First-principles data

| formula | system | functional | remark | result |
|---|---|---|---|---|
| clean a-InGaZnO4 slab | Cl atom (bonded to In, and to In of the surface) of intact adsorbed InCl3, areal coverage of 0.86 per square nanometer | HSE06 ΔSCF on r2SCAN+rVV10 geometries | its lab check passed, but had no case like this; one small patch, and a learned potential made the glass | Cl 2p3/2 BE (vs. E_vac of the adsorbate-free surface, one-point calibration to experiment) 204.66 eV |
| pristine Rh(111) | Cl atom (bonded to 3 Rh of the surface; one of 2 alike) of reacted Cl2 (split into 2 × Cl (on Rh)), areal coverage of 1.01 per square nanometer | r2SCAN ΔSCF on r2SCAN+rVV10 geometries | other products may be lower | Cl 2p3/2 BE (vs. EF, one-point calibration to experiment) 198.56 eV |
| F-terminated α-cristobalite SiO2(101) (4.9 F/nm²) | Cl atom (bonded to Al) of intact adsorbed AlMe2Cl, areal coverage of 0.61 per square nanometer | r2SCAN ΔSCF on r2SCAN+rVV10 geometries | its lab check passed, but had no case like this | Cl 2p3/2 BE (vs. E_vac of the adsorbate-free surface, one-point calibration to experiment) 204.60 eV |
| Ir(111), with a quarter layer of O in fcc hollows (2×2) | Cl atom (in Cl4Ta; bonded to Ta) of reacted TaCl5 (split into Cl4Ta (on Ir and O) and Cl (on Ir)), coverage 0.98 per nm² | r2SCAN ΔSCF on r2SCAN+rVV10 geometries | its lab check passed, but had no case like this; other products may be lower | Cl 2p3/2 BE (vs. EF, one-point calibration to experiment) 197.90 eV |
| bare α-Al2O3(0001) | Cl atom (bonded to Al of the surface; Cl-surface Al 2.12 Å) of the adsorbed product of the step HfCl3* → HfCl2* + Cl* (earlier: HfCl4 dissociates at its bond to Cl), coverage 0.73 per nm² | r2SCAN ΔSCF on r2SCAN+rVV10 geometries | its lab check passed, but had no case like this; the product may have lower forms | Cl 2p3/2 BE (vs. E_vac of the adsorbate-free surface, one-point calibration to experiment) 202.80 eV |
| pristine W(110) | Cl atom (bonded to 3 W of the surface; one of 3 alike) of reacted Si2Cl6 (split into ClSi (on W), Cl2Si (on W) and 3 × Cl (on W)), areal coverage of 0.88 per square nanometer | RPBE ΔSCF on r2SCAN+rVV10 geometries | its lab check passed, but had no case like this; other products may be lower | Cl 2p3/2 BE (vs. EF, one-point calibration to experiment) 199.65 eV |
| adsorbate-free In2O3(111) in the bixbyite structure | Cl atom (bonded to 2 In of the surface) of reacted SiMe3Cl (split into C3H9Si (on O) and Cl (on In)), areal coverage of 0.56 per square nanometer | PBEsol ΔSCF on r2SCAN+rVV10 geometries | its lab check passed, but had no case like this; other products may be lower | Cl 2p3/2 BE (vs. E_vac of the adsorbate-free surface, one-point calibration to experiment) 203.54 eV |
| clean RuAl(110) surface | Cl atom (in Cl3Nb; bonded to Nb, and to Ru of the surface) of reacted NbCl5 (split into Cl3Nb (on Al and Ru) and 2 × Cl (on Al and Ru)), areal coverage of 1.00 per square nanometer | RPBE ΔSCF on r2SCAN+rVV10 geometries | its lab check passed, but had no case like this; other products may be lower | Cl 2p3/2 BE (vs. EF, one-point calibration to experiment) 198.79 eV |
| hydroxylated monoclinic HfO2(-111), with 2.3 terminal OH and 2.3 bridging OH per nm² | Cl atom (in Cl5Si2; bonded to Si; Cl-Si 2.17 Å) of reacted Si2Cl6 (split into Cl5Si2 (on Hf and O) and Cl (on Hf)), coverage 0.76 per nm² | HSE06 ΔSCF on r2SCAN+rVV10 geometries | its lab check passed, but had no case like this; other products may be lower | Cl 2p3/2 BE (vs. E_vac of the adsorbate-free surface, one-point calibration to experiment) 203.31 eV |
| bare (0001) β-Si3N4 | Cl atom (bonded to Al, and to Si of the surface) of intact adsorbed AlMe2Cl, areal coverage of 0.67 per square nanometer | r2SCAN ΔSCF on r2SCAN+rVV10 geometries | its lab check passed, but had no case like this; the surface is metastable, as it has a lower form; at best metastable, as a reacted form is lower | Cl 2p3/2 BE (vs. E_vac of the adsorbate-free surface, one-point calibration to experiment) 206.47 eV |
| adsorbate-free Y2O3(111) in the bixbyite structure | Cl atom (in ClMoO2; bonded to Mo, and to Y of the surface) of reacted MoO2Cl2 (split into ClMoO2 (on O and Y) and Cl (on Y)), areal coverage of 0.52 per square nanometer | HSE06 ΔSCF on r2SCAN+rVV10 geometries | its lab check passed, but had no case like this; other products may be lower | Cl 2p3/2 BE (vs. E_vac of the adsorbate-free surface, one-point calibration to experiment) 203.41 eV |
| AlN(0001), with three F for every four top Al atoms | Cl atom (bonded to Hf, and to Al of the surface; one of 2 alike) of intact adsorbed HfCl4, coverage 1.00 per nm² | HSE06 ΔSCF on r2SCAN+rVV10 geometries | its lab check passed, but had no case like this; the slab has an unscreened polarization field; the slab's own field lowers the top's lines by roughly 0.55 eV against the substrate's; a bond of the surface opens | Cl 2p3/2 BE (vs. E_vac of the adsorbate-free surface, one-point calibration to experiment) 205.67 eV |
| gaseous dichlorodioxochromium (CrO2Cl2) | Cl atom (bonded to Cr; one of 2 alike), molecule in isolation | r2SCAN ΔSCF on r2SCAN+rVV10 geometries | - | Cl 2p3/2 binding energy (referenced to the vacuum level, calibrated to one measured line) 206.48 eV; Cl 2p3/2 BE shift (reference: Cl attached to H in HCl vapor) -0.91 eV; initial-state contribution to the Cl 2p3/2 core-level shift relative to Cl bonded to H in gas-phase HCl 0.73 eV; final-state effect on the Cl 2p3/2 core-electron binding energy shift from Cl bonded to H in gaseous HCl -1.64 eV |
| clean NiSi(010) slab (Miller indices referred to the Pnma cell with b shortest) | Cl atom (in CH3Cl2Si; bonded to Si) of reacted SiMeCl3 (split into CH3Cl2Si (on Ni and Si) and Cl (on Si)), areal coverage of 0.89 per square nanometer | PBEsol ΔSCF on r2SCAN+rVV10 geometries | its lab check passed, but had no case like this; the thin slab distorts; the surface is metastable, as it has a lower form; other products may be lower | Cl 2p3/2 BE (vs. EF, one-point calibration to experiment) 199.45 eV |
| Ru(0001) slab with H adatoms in threefold fcc sites at full monolayer coverage | Cl atom (bonded to Ru of the surface) of reacted Cl2 (split into 2 × Cl (on Ru)), areal coverage of 0.99 per square nanometer | RPBE ΔSCF on r2SCAN+rVV10 geometries | other products may be lower | Cl 2p3/2 BE (vs. EF, one-point calibration to experiment) 196.57 eV |
| bare C54-phase TiSi2(001) | Cl atom (bonded to Al, and to Ti of the surface) of intact adsorbed AlMe2Cl, areal coverage of 0.64 per square nanometer | r2SCAN ΔSCF on r2SCAN+rVV10 geometries | its lab check passed, but had no case like this; the thin slab distorts; the surface is metastable, as it has a lower form; at best metastable, as a reacted form is lower | Cl 2p3/2 BE (vs. EF, one-point calibration to experiment) 199.44 eV |